Simulation summary

Compound; System; Theory; Remark; Log10 of the uptake rate on Co(0001) over that on SiO2 (150 °C); Log10 of the uptake rate on Co(0001) over that on SiO2 (250 °C); Log10 of the uptake rate on Co(0001) over that on SiO2 (350 °C)
bare cobalt(0001) versus amorphous SiO2, OH coverage 4.1 nm⁻²; "initial uptake of bis(cyclopentadienyl)cobalt after the inhibitor acetylacetone (enol) (100 Pa; a layer with a one-molecule gap in each cell wherever it stays), gas-phase precursor at a pressure of 10 Pa"; transition-state theory on r²SCAN+rVV10 (no better than guessing on published processes); "this method missed its lab check on sticking probabilities; first steps on ideal surfaces, not a film's selectivity; one patch of a glass that a learned potential made; the slab has a lower form; this approach missed its lab check on selectivity; uptake on Co(0001) may be too high"; 5.7; 4.5; 3.8